Computed values

1. an O vacancy with added 2 H near the interface of amorphous HfO2 on amorphous SiO2 (model 2), 0.3 Å into the amorphous HfO2 from interface 1: HSE06 (remark: one site in one model; the passivant doesn't stay bonded at the defect; this method missed its lab check) isotropic Hf-177 hyperfine coupling of the atom with the most spin (charge state +3) 141.9 MHz